First-principles data

Ga3AsSb2 [I-4m2, no. 119], +3% biaxial strain in the (001) plane; LDA; εzz (z normal to the (001) plane): -2.981 %